First-principles data

Pt5AlSb [P4/mmm] by r²SCAN -> shear modulus 70.9 GPa, Young's modulus 190 GPa
Na2SO4 [Cmcm] by r²SCAN -> shear modulus 27 GPa, Young's modulus 69 GPa [expt.: Na2SO4 (thenardite, Fddd): shear modulus 22.3 GPa (single crystal, 298 K, isotropic average)]
LaRuSi [P4/nmm] by r²SCAN -> shear modulus 41 GPa, Young's modulus 103 GPa
AgAs2In3Se2 [P-4m2] by r²SCAN+rVV10 -> shear modulus 18 GPa, Young's modulus 50 GPa
NbO6V2 [Amm2] by r²SCAN+U -> shear modulus 101 GPa, Young's modulus 258 GPa
CoCu2O5Si [C2/m] by r²SCAN+U -> shear modulus 42 GPa, Young's modulus 112 GPa
La3Ni4Ge4 [Immm] by r²SCAN -> shear modulus 34 GPa, Young's modulus 92 GPa
Mo2SbS2 [P21/m] by r²SCAN -> shear modulus 53 GPa, Young's modulus 133 GPa